- C vacancy near the interface of SiO2 on the polar faces of 4H-SiC (model 3), 1.2 Å into the 4H-SiC from interface 1, the Si face, (0001), of 4H-SiC against SiO2, at a site bonded to 4 Si: DFT-HSE06 (remark: one site in one model; a metastable level; the defect moves or rebonds away from this site; this method missed its lab check; includes rebonding) vertical +1-to-0 level measured from the valence band maximum of 4H-SiC 2.51 eV, Franck-Condon shift in the final state of the +1 → 0 charge transition 1.31 eV, vertical 0-to-+1 level measured from the valence band maximum of 4H-SiC 0.16 eV, Franck-Condon shift in the final state of the 0 → +1 charge transition 1.04 eV, mass-weighted atomic displacement on charge capture or emission, ΔQ (+1/0) 9.7 amu^½ Å